Computed values

hexagonal sodium bismuthide (P6₃/mmc, hexagonal), (10-10) facet, 4.7 Å thick film / PBEsol / surface energy γ: 0.46 J m-2
zirconium nitride chloride, iodine atom occupying a chlorine lattice site in a sheet, 1 of 8 replaced / PBE+D2 (remark: doubtful) / ionization energy: 6.37 eV
ScGaAlN₃ (P3m1, trigonal), (11-20) facet, 8.1 Å thick film / HSE03 / CBM depth below vacuum: 2.34 eV
Sc2Pt (Pnma), (001) surface, 16.5 Å film / PBEsol / work function Φ: 2.49 eV
β-gallium(II) selenide (P6₃/mmc, hexagonal), germanium atom occupying a gallium lattice site, doped at 1 in 16, biaxially strained by -0.8% in the (0001) plane / MACE-MPA-0+D3(BJ) (machine-learned potential) / substitution energy E_sub: 0.94 eV
ordered GeS₀.₂₅Se₀.₇₅ (Pmc2₁, orthorhombic), isolated sheet, 2 ML / HSE06@PBE (remark: doubtful) / CBM depth below vacuum: 3.32 eV
CaGa (Cmcm, orthorhombic), (100) facet, 3.9 Å thick film / PBE / mean density of states in a window of roughly ±0.2 eV centred on E_F: 0.505 states/eV per atom
SnGe (P63mc), (10-10) surface, 7.5 Å film, hydrogen-capped / r²SCAN / ionization energy: 4.65 eV
ferroelectric lithium tantalate (R3c, rhombohedral), (11-20) facet, 7.7 Å thick film / PBEsol / mean nearest-neighbour distance: 1.904 angstrom / geometric slab thickness excluding atomic radii: 7.620 angstrom / smallest interatomic separation: 1.794 angstrom
C40 tantalum disilicide, (0001) facet, 8.7 Å thick film / revPBE / mean density of states in a window of roughly ±0.2 eV centred on E_F: 0.735 states/eV per atom
Mg2AgCuSb2 (R3m) / PBE / mean density of states in a window of roughly ±0.4 eV centred on E_F: 0.170 states/eV per atom
ZnAl₂SiO₆ (P-3m1, trigonal), niobium atom occupying a silicon lattice site, 1 of 4 replaced / MACE-MPA-0+D3(BJ) (machine-learned potential) / substitution energy E_sub: 0.12 eV
ordered W₀.₅Mo₀.₅S₂ (Cm, monoclinic) / PET-OMAD-S+D3(BJ) (machine-learned potential) / atomic volume: 16.3 Å3/atom
CuPt-ordered In₀.₅Al₀.₅P, sulfur atom occupying a phosphorus lattice site (next to 3 Al and 1 In), 1 of 14 replaced / PBE (remark: doubtful: it includes the strain energy of another functional's geometry) / substitution energy E_sub: 0.32 eV
RuAl₂ (I4/mmm, tetragonal), (110) facet, 13.3 Å thick film / PBE (remark: doubtful: it includes the strain energy of another functional's geometry) / surface energy γ: 1.71 J m-2
NaLaAg₂Zn₂ (Cm, monoclinic), (010) facet, 7.0 Å thick film / PBE (remark: doubtful: it includes the strain energy of another functional's geometry) / surface energy γ: 0.94 J m-2